First-principles data

According to r²SCAN shifted to the HSE06 gap, monoclinic Tl₂Ag(CO₃)₂ in C2/m, no. 12 has a refractive index at long wavelengths of 2.66, an electronic permittivity of 7.08, a birefringence at long wavelengths of 1.827, a birefringence at 589 nm of 1.041, an onset of direct absorption at 1 per μm of 1.77 eV and a theoretical onset above band gap of 0.05 eV. According to r²SCAN+rVV10 shifted to the HSE06 gap, monoclinic KI₂ in C2/m, no. 12 has a refractive index at long wavelengths of 2.21, an electronic permittivity of 4.90, a refractive index at 589 nm of 2.83, a birefringence at long wavelengths of 1.261, a birefringence at 589 nm of 2.482 and an onset of direct absorption at 1 per μm of 2.40 eV. According to r²SCAN+rVV10 shifted to the HSE06 gap, triclinic Ag₂PdAuI₆ in P1̄, no. 2 has a refractive index at long wavelengths of 3.78, an electronic permittivity of 14.3, a refractive index at 589 nm of 2.22, a birefringence at long wavelengths of 1.429, a birefringence at 589 nm of 0.995 and an onset of direct absorption at 1 per μm of 0.65 eV. At the r²SCAN shifted to the HSE06 gap level, monoclinic BaRhF₅ in C2/c, no. 15 shows a refractive index at long wavelengths of 1.60, an electronic permittivity of 2.55, a refractive index at 589 nm of 1.63, a birefringence at long wavelengths of 0.106, a birefringence at 589 nm of 0.165 and a Abbe number of 17. Measurements on Ca2(PO4)Cl (Pbcm) find a refractive index of 1.67 (at 589 nm, greatest principal value). According to r²SCAN shifted to the HSE06 gap, orthorhombic Ca₂(PO₄)Cl in Pbcm, no. 57 has a refractive index at long wavelengths of 1.69, an electronic permittivity of 2.87, a refractive index at 589 nm of 1.71, a birefringence at long wavelengths of 0.016, a birefringence at 589 nm of 0.016 and a Abbe number of 62. According to r²SCAN+rVV10 shifted to the HSE06 gap, monoclinic Li₂Ge₃Br₈ in C2/m, no. 12 has a refractive index at long wavelengths of 2.28, an electronic permittivity of 5.22, a refractive index at 589 nm of 2.42, a birefringence at long wavelengths of 0.013, a birefringence at 589 nm of 0.017 and a Abbe number of 13. At the r²SCAN+rVV10 shifted to the HSE06 gap level, monoclinic CsRb₃Cu₂P₂ in Pm, no. 6 shows a refractive index at long wavelengths of 2.44, an electronic permittivity of 5.95, a refractive index at 589 nm of 2.85, a birefringence at long wavelengths of 0.305, a birefringence at 589 nm of 0.678 and an onset of direct absorption at 1 per μm of 1.95 eV. At the r²SCAN+rVV10 shifted to the HSE06 gap level, monoclinic Pb₃Pa₂Se₈ in C2/m, no. 12 shows a refractive index at long wavelengths of 2.91, an electronic permittivity of 8.45, a refractive index at 589 nm of 3.45, a birefringence at long wavelengths of 0.516, a birefringence at 589 nm of 0.914 and an onset of direct absorption at 1 per μm of 2.01 eV.